r2SCAN+SOC gives Cu(Au) in Au1 Hf1 N1 [R-3m] (on 1 of 8 sublattice sites) a substitution energy E_sub of 1.1 eV.

SOGGA predicts that Zr(Zn) in zinc silicate-II (on 1 of 8 sublattice sites) has a substitution energy E_sub of -1.5 eV.

BEEF-vdW predicts that Zn(Al) in Al2 La1 Y1 [Fm-3m] (on 1 of 16 sublattice sites) has a substitution energy E_sub of 0.0 eV.

MACE-MPA-0 (machine-learned potential) gives S(N) in C4 Hf3 N1 Zr2 [R-3m] (on 1 of 4 sublattice sites) a substitution energy E_sub of 1.3 eV.

HSE06 gives Ti(Sc) in a sheet of scandium thiophosphate (ScPS₄) (on 1 of 6 sublattice sites) a substitution energy E_sub of 1.5 eV.

HSE06 predicts that Ba substituting for K in CsKO2 [C2/c] (1 in 8) (remark: doubtful: it includes the strain energy of another functional's geometry) has a substitution energy E_sub of -0.3 eV.

AM05 gives Cd(In) (site 2 of 3) in Al3 As1 In3 P5 [P1] (on 1 of 6 sublattice sites) (remark: doubtful: it includes the strain energy of another functional's geometry) a substitution energy E_sub of 1.1 eV.

r2SCAN gives As substituting for Ge (site 1 of 3) in SnGe7 [R3] (1 in 28) a substitution energy E_sub of 0.0 eV.

BLYP predicts that Si(Ga) (site 2 of 3) in Ga4 Ir1 Pd3 Y2 [P-4m2] (on 1 of 12 sublattice sites) (remark: doubtful: it includes the strain energy of another functional's geometry) has a substitution energy E_sub of 0.2 eV.

r2SCAN gives Ti(Sc) in Ag1 Ni2 Sc1 [P4/mmm] (on 1 of 8 sublattice sites) a substitution energy E_sub of 0.9 eV.

r2SCAN+SOC gives Ir(Pt) (6-fold site) in Ga4 Pt13 Y6 [Im-3m] (on 1 of 26 sublattice sites) (remark: doubtful: it includes the strain energy of another functional's geometry) a substitution energy E_sub of 0.8 eV.

r2SCAN predicts that Cu substituting for Ge in MnCo2Ge [Fm-3m] (1 in 8) has a substitution energy E_sub of 2.0 eV.